Simulation summary

CoPt (P$\bar{3}$m1, trigonal) was studied in EAM (force field), where its second-order elastic constant C$_{44}$ equals 62.18 GPa, its VRH Poisson's ratio equals 0.373, its longitudinal wave velocity of the polycrystalline aggregate equals 4.414 km s⁻¹, its polycrystalline shear wave velocity equals 1.986 km s⁻¹ and its Debye characteristic temperature from elastic data equals 283.4 K.
Sn2TeS6 (P-31m) was studied in PET-OMat-S+D3(BJ) (machine-learned potential), where its second-order elastic constant C$_{44}$ equals 8.76 GPa and its VRH Poisson's ratio equals 0.253.